Calculated properties

IrCo3CuAl3 (#99) was studied in r²SCAN, where its magnetic moment equals 0.53 μB per atom.

Sn2CdS3 (I4/mmm) (I4mm order) was studied in GGA-PBEsol, where its near-Fermi-level density of states (DOS, window half-width ≈ 0.4 eV) equals 0.101 states/eV per atom and its E − E(I4/mmm ordering) equals 0.000 meV/atom.